Calculated properties

RPBE//rev-vdW-DF2 run on (CH3)2NNH2/Ru(0001) precovered with dmpd at a density of 1.3 nm⁻², 1.59 nm² cell, dmpd: 2,4-dimethylpentadienyl (remark: the same calculation in rev-vdW-DF2 missed its lab check on clean surfaces) finished: adsorption energy E_ads (negative = bound) = -0.15 eV
r²SCAN run on amorphous gallium zinc oxide with an atomic Ga:Zn ratio of 2:1, O atom (bonded to 3 Ga and 1 Zn at 1.88 to 2.20 Å), pristine structure from quench run 5 (remark: such values missed their lab check; a learned potential made the glass) finished: oxygen-17 quadrupolar coupling C_Q = 3.46 MHz, asymmetry η_Q of the quadrupole coupling tensor = 0.57